Simulation summary

compound	system	functional	remark	result
amorphous In-Ga mixed oxide with a molar In-to-Ga ratio of 1:1	O atom (neighbours In at 2.04 Å (which has 5 O), In at 2.07 Å (5 O), In at 2.10 Å (5 O); 2.58 Å from the defect) at an O vacancy (charge +2; the missing O was bonded to 3 In and 1 Ga; nearest metals In at 2.4 Å, In at 2.5 Å, Ga at 2.7 Å, In at 2.7 Å and Ga at 3.2 Å)	r2SCAN	not checked against measurements; a learned potential made the glass; the structure isn't a minimum in HSE06; without the cell's charged background, about 0.2 eV higher per unit of positive charge; with the core hole its sign may differ	initial-state O 1s binding energy relative to the average for oxygen in the defect-free film -0.07 eV; defect-induced initial-state shift in the O 1s binding energy of the same atom 0.65 eV
rutile TiO2	substitutional Ni impurity at the Ti site (Ni_Ti), charge -1, spin 1/2, about C2h symmetry, nucleus: Ti with 6 O at 1.86 to 2.01 Å, 3.53 Å from the atom with the most spin, mean of 4 alike	DD-PBE0 on HSE06 geometries	not checked against measurements	nuclear quadrupole coupling constant C_Q of ⁴⁷Ti -23.4 MHz